Simulation summary

clean NiSi(010) (Pnma setting, b the shortest axis), Nb atom (in Cl3Nb; bonded to 3 Cl, and to 4 Si and 4 Ni of the surface) of reacted NbCl5 (split into Cl3Nb (on Ni and Si), Cl (on Si) and Cl (on Ni and Si)), coverage 0.89 per nm²; r2SCAN+rVV10 (remark: the thin slab distorts; the surface is metastable, as it has a lower form; other products may be lower); shortest Nb-Cl bond distance 2.43 angstrom; maximum bond distance r_max(Nb–Cl) 2.91 angstrom; shortest Nb–Si_surf bond distance 2.49 angstrom; longest adsorbate–surface Nb–Si bond 2.86 angstrom; shortest Nb–Ni_surf bond distance 2.71 angstrom; longest adsorbate–surface Nb–Ni bond 2.90 angstrom